DFT results

Task: estimate the r2SCAN result for hydrogen interstitial migration in W in Pm-3n (highest saddle point along the three-dimensional migration path, H with 3 W in its first coordination shell).
Answer: shortest H-W distance 1.77 Å, distance of H from the nearest ideal W site 1.68 Å and length of H's hop 1.20 Å